Calculated properties

Measurements on CdTe (F-43m) at ambient pressure find a band gap of 1.45 eV (298 K). With HSE06, we obtain for zinc-blende CdTe (F-43m) (at 4 GPa) a calculated E_g^dir of 1.813 eV.
With r2SCAN, we obtain for BaLa2Zn2 (#65) a calculated density of 5.409 g/cm3, a nearest-neighbor distance averaged over all atoms of 3.146 Å, an a of 4.578 Å, a b of 18.56 Å, a c-axis lattice parameter of 3.945 Å and an average La-site bond length (6 nearest neighbors) of 3.174 Å.
Calculations on SrCu2O2 (#141) (under uniaxial strain of +1.6% in the [110] direction) with r2SCAN (remark: without LO-TO splitting) yield a highest optical phonon frequency at Γ of 608 cm^-1.
With LDA, we obtain for D019 Fe3Ga (under uniaxial strain of +1.6% in the [0001] direction) a magnetization M of 1.33 μB/atom.
With PET-OMat-S (machine-learned potential), we obtain for FeIr3 (P4/mmm) (+2.4% biaxial strain in the (110) plane) an atomic volume of 14.4 A^3/atom.
Calculations on AgZrZn2 (#38) with PBEsol yield a D(E) averaged from about 0.2 eV below to about 0.2 eV above E_F of 0.499 states/eV per atom, a mean Fermi velocity ⟨v_F⟩ of 4.925 10⁵ m/s, an isotropic shear modulus μ (Hill approximation) of 44.44 GPa, a Hill-averaged Young's modulus of 117.4 GPa, a ħω_p (directional average) of 4.665 eV and a directionally averaged resistivity–mean free path product of 12.65 10⁻¹⁶ Ω m².
With WC, we obtain for ordered PbMgS1.5Se0.5 (#25) a lowest zone-center optical phonon frequency (negative if imaginary) of -44.42 cm^-1.
With r²SCAN0, we obtain for ordered AgBSe0.5Te1.5 (#5) (under biaxial strain of +1.5% in the (001) plane) a calculated E_g^dir of 2.662 eV.
With HSE06, we obtain for polonium dioxide (#225) (biaxially strained by +3% in the (001) plane, cell otherwise fixed) a calculated E_g^dir of 3.466 eV, a strain energy per atom of 33.52 meV/atom and a mean in-plane stress (negative in compression) of 12.61 GPa.
With r2SCAN, we obtain for ilmenite-type MnNiO3 (under biaxial strain of -3% in the (0001) plane) (remark: without LO-TO splitting) a highest optical phonon frequency at Γ of 695 cm^-1.
With BEEF-vdW, we obtain for Rb3AsSe4 (#217) a formation energy of -0.84 eV per atom.
Calculations on GaAl4N2P3 (I-4m2) (+1.6% biaxial strain in the (001) plane, other dimensions held) with PET-OMat-S (machine-learned potential) (remark: without LO-TO splitting) yield a highest optical phonon frequency at Γ of 557 cm^-1.
With PBEsol, we obtain for BaB2SiTe6 (#1) a lowest zone-center optical phonon frequency (negative if imaginary) of 45.59 cm^-1, an average high-frequency dielectric constant of 10.46 and an isotropically averaged refractive index n(λ → ∞) of 3.233.
With r2SCAN, we obtain for cadmium aluminum selenide (#66) a lowest zone-center optical phonon frequency (negative if imaginary) of -61.50 cm^-1.
Calculations on K3AgBr3I (#8) with PBEsol yield a calculated E_g^dir of 2.858 eV.
With GFN1-xTB (tight binding), we obtain for zinc-blende Si0.5Ge0.5 (under biaxial strain of +1% in the (110) plane) a strain energy per atom of 2.058 meV/atom and a mean in-plane stress (negative in compression) of 1.454 GPa.
With PBEsol, we obtain for Co2NiIn3 (#12) an atomic volume of 15.2 A^3/atom.
Calculations on Pt2Au3 (#166) (under biaxial strain of -1% in the (0001) plane) with r2SCAN yield a D(E) averaged from about 0.2 eV below to about 0.2 eV above E_F of 0.418 states/eV per atom, a strain energy per atom of 3.015 meV/atom and a mean in-plane stress (negative in compression) of -3.018 GPa.
With r²SCAN+rVV10, we obtain for tungsten ditelluride (#160) (under biaxial strain of +3% in the (0001) plane) (remark: doubtful: two programs disagree under rev-vdW-DF2) an ε_⊥ (normal to the (0001) plane) of -2.042 %.
With r²SCAN+rVV10, we obtain for GeSbS3 (#160) a formation energy of -0.25 eV per atom.
With GFN1-xTB (tight binding), we obtain for ordered Sn0.5Ge0.5 (#216) (under biaxial strain of +3% in the (001) plane) a strain energy per atom of 10.59 meV/atom and a mean in-plane stress (negative in compression) of 1.966 GPa.
With SevenNet-0+D3(BJ) (machine-learned potential), we obtain for TiAs2O6Br2 (#147) (remark: doubtful: the cells may differ in a second way, such as a distortion that only some of them made, so their differences needn't come from the stated change) a lowest zone-center optical phonon frequency (negative if imaginary) of 72.97 cm^-1.
Calculations on CaLaAgSeTe2 (#63) with PBEsol yield a formation energy of -1.29 eV per atom.
Calculations on ordered MgS0.5Te0.5 (#160) (under biaxial strain of +3% in the (0001) plane) with HSE12 yield a calculated E_g^dir of 2.705 eV.